Computed values

[LAK on r²SCAN geometries] amorphous Ga-Zn mixed oxide with a molar Ga-to-Zn ratio of 1:2, Zn atom (bonded to 3 O; to 4 O without the defect; 2.82 Å from the defect) at an O vacancy with one H 3.8 Å away (charge -1; as H on metal; the missing O was bonded to 2 Ga and 1 Zn; the metals nearest to the vacant site are Zn at 1.7 Å, Ga at 1.8 Å, Zn at 2.1 Å, Zn at 2.4 Å and Zn at 2.8 Å) (remark: such values missed their lab check; a learned potential made the glass; metals trap two of the electrons, and in HSE06 such forms are almost never as stable as charge +1): ⁶⁷Zn NQCC (C_Q) = 55.8 MHz
[LAK on r²SCAN geometries] amorphous Ga-Zn oxide (Ga:Zn = 1:5), Zn atom (bonded to 4 O; 3.55 Å from the defect) at an O vacancy (charge 0; the missing O was bonded to 4 Zn; nearest metals Zn at 1.5 Å, Zn at 1.8 Å, Zn at 1.9 Å, Zn at 2.5 Å and Zn at 3.3 Å) (remark: such values missed their lab check; a learned potential made the glass): ⁶⁷Zn NQCC (C_Q) = 16.9 MHz
[LAK on r²SCAN geometries] amorphous In-Ga-Zn-O (In:Ga:Zn = 2:1:3), Zn atom (bonded to 4 O; 3.25 Å from the defect) at an O vacancy holding two H (charge 0; as two H on metals; the missing O was bonded to 2 In and 2 Zn; nearest metals In at 2.2 Å, In at 2.2 Å, Zn at 2.4 Å, Zn at 3.1 Å and Zn at 3.1 Å) (remark: such values missed their lab check; a learned potential made the glass): ⁶⁷Zn NQCC (C_Q) = 30.6 MHz
[HSE06 on r²SCAN geometries] amorphous Ga-Zn mixed oxide with a molar Ga-to-Zn ratio of 1:1, Zn atom (bonded to 4 O; to 5 O without the defect; 1.83 Å from the defect) at an O vacancy (charge 0; the missing O was bonded to 1 Ga and 3 Zn; nearest metals Zn at 1.4 Å, Zn at 1.8 Å, Zn at 2.1 Å, Ga at 2.2 Å and Ga at 3.5 Å) (remark: such values missed their lab check; a learned potential made the glass; the sign means little, as η is near 1): ⁶⁷Zn NQCC (C_Q) = -10.4 MHz
[r2SCAN] amorphous In-Zn oxide (In:Zn = 1:2), Zn atom (bonded to 4 O; 3.77 Å from the defect) at interstitial H (charge +1; as a hydroxyl; nearest metals Zn at 2.3 Å, Zn at 2.4 Å, In at 2.5 Å, Zn at 2.5 Å and Zn at 2.6 Å) (remark: such values missed their lab check; a learned potential made the glass): ⁶⁷Zn NQCC (C_Q) = 31.7 MHz, η (EFG) = 0.41
[r2SCAN] amorphous InGaZnO4, Zn atom (bonded to 4 O; 2.34 Å from the defect) at an O vacancy with one H 2.3 Å away (charge -1; as H on metal; the missing O was bonded to 1 In and 2 Ga; the metals nearest to the vacant site are Ga at 1.5 Å, Zn at 1.6 Å, Zn at 2.3 Å, Ga at 2.5 Å and Ga at 3.0 Å) (remark: such values missed their lab check; a learned potential made the glass; metals trap two of the electrons, and in HSE06 such forms are almost never as stable as charge +1; the sign means little, as η is near 1): ⁶⁷Zn NQCC (C_Q) = 30.1 MHz, η (EFG) = 0.92
[LAK on r²SCAN geometries] amorphous In-Ga-Zn-O (In:Ga:Zn = 1:3:6), Zn atom (bonded to 4 O; 2.34 Å from the defect) at an O vacancy holding one H (charge -1; as H on metal; the missing O was bonded to 1 In, 1 Ga and 2 Zn; nearest metals Zn at 1.5 Å, Ga at 1.7 Å, Zn at 2.0 Å, In at 2.6 Å and Ga at 3.5 Å) (remark: such values missed their lab check; a learned potential made the glass; metals trap two of the electrons, and in HSE06 such forms are almost never as stable as charge +1): ⁶⁷Zn NQCC (C_Q) = -22.2 MHz
[r2SCAN] amorphous In-Zn mixed oxide with a molar In-to-Zn ratio of 1:5, Zn atom (bonded to 3 O; 3.45 Å from the defect) at an O vacancy (charge +2; the missing O was bonded to 4 Zn; nearest metals Zn at 1.9 Å, Zn at 2.2 Å, Zn at 2.5 Å, Zn at 2.5 Å and Zn at 3.3 Å) (remark: such values missed their lab check; a learned potential made the glass): ⁶⁷Zn NQCC (C_Q) = 52.9 MHz, η (EFG) = 0.41